Calculated properties

- tetragonal PdCoPt3Ni3 in P-4m2, no. 115: SevenNet-l3i5 (machine-learned potential) lowest optical phonon at the zone centre (negative if imaginary) 90.54 cm⁻¹
- trigonal Ga2AlN3 in P3m1, no. 156, +1% biaxial strain parallel to (0001): PBEsol lowest optical phonon at the zone centre (negative if imaginary) 123.8 cm⁻¹
- Co2HfPt2 in I4/mmm: MACE-MPA-0 (machine-learned potential) lowest optical phonon at the zone centre (negative if imaginary) 82.40 cm⁻¹
- 1T-tin diselenide, -1% biaxial strain parallel to (0001): PBEsol+D3(BJ) lowest optical phonon at the zone centre (negative if imaginary) 132.1 cm⁻¹